Computed values

* zincblende cadmium monosulfide, holes: r2SCAN + spin-orbit coupling S at carrier concentration 1e+18 cm⁻³ and T = 900 K 750 μV/K, S at carrier concentration 1e+19 cm⁻³ and T = 900 K 552 μV/K, S at carrier concentration 1e+20 cm⁻³ and T = 900 K 355 μV/K, S at carrier concentration 1e+21 cm⁻³ and T = 900 K 170 μV/K
* Sr3PN [Pm-3m], electrons: HSE06 + spin-orbit coupling S at carrier concentration 1e+18 cm⁻³ and T = 600 K -522 μV/K, S at carrier concentration 1e+19 cm⁻³ and T = 600 K -326 μV/K, S at carrier concentration 1e+20 cm⁻³ and T = 600 K -150 μV/K, S at carrier concentration 1e+21 cm⁻³ and T = 600 K -50 μV/K